We ran r2SCAN meta-GGA on D019 YAl3 in P63/mmc and found that its compression modulus is 74 GPa. We ran r2SCAN meta-GGA on vacancy-ordered double perovskite cesium platinum iodide (110) and found that its surface energy σ is 0.11 J m-2. We ran r2SCAN, against HSE06's band edges on Li_Zn in PbMg4Zn14Sn3Te2O32 in C2 and found that its depth of the deepest CTL from the closest band edge is 1.12 eV and its acceptor ionization energy ΔE_A from the valence band edge is 1.12 eV. When lead tellurate in C2/c is calculated with r2SCAN+rVV10, the formation enthalpy is -1.27 eV atom⁻¹.